First-principles data

rev-vdW-DF2 predicts that the detachment of a ligand from Ir(acac)3* to form Ir(acac)2* and acac* on the (211) facet of iridium (acac: acetylacetonate) (remark: DFT didn't follow the whole path) has a Ir-O distance in the transition state (breaking bond) of 2.03 Å, a magnitude of the transition state's imaginary frequency (rigid slab) of 93 cm-1, a net Bader charge on the adsorbate in the transition state of -0.06 e and a zero-point correction to the forward barrier of -0.08 eV.